{"formula": "bixbyite In2O3", "sg": "Ia-3", "case": "Si on O's site, charge +4, Si relaxed off the site, like an interstitial beside a vacancy", "xc": "PBEsol", "d(Si–In) for the 2 closest In neighboring Si or its starting site [Å]": 2.84, "Si–In stretching force constant for the 2 nearest In atoms among the neighbors of Si and of its initial site [eV/Å²]": 5.3, "interatomic distance from Si to its 3rd nearest In among the neighbours of Si and of its original site [Å]": 2.86, "Si–In stretching force constant for the 3rd nearest In among the neighbors of Si and of its initial site [eV/Å²]": 4.8, "interatomic distance between Si and the 4th nearest of the indium atoms neighboring it or its starting position [Å]": 4.81, "longitudinal spring constant between silicon and its 4th nearest indium atom among the neighbors of its relaxed and initial positions [eV/Å²]": -0.2}